DFT results

HSE06 predicts that CaMgAsBr (Pmm2) has a theoretical minimum vertical band gap of 2.053 eV.
HSE06@PBE predicts that YGa2AlN4 (Pm) ([100] axis strained by +1.6%, remaining dimensions unchanged) has a theoretical minimum vertical band gap of 3.052 eV.